Calculated properties

- ilmenite MgO₃Ti: HSE06 (on a learned potential's structures, which DFT didn't relax again where its forces were small, with any size correction from that potential's own relaxations, and in HSE06's lattice) hydrogen interstitial migration energy along the most favorable pathway (HSE06) 0.655 eV
- ferroelectric LiTaO3 [R3c]: HSE06 (on a learned potential's structures, which DFT didn't relax again where its forces were small, with any size correction from that potential's own relaxations, and in HSE06's lattice) hydrogen interstitial migration energy along the most favorable pathway (HSE06) 0.552 eV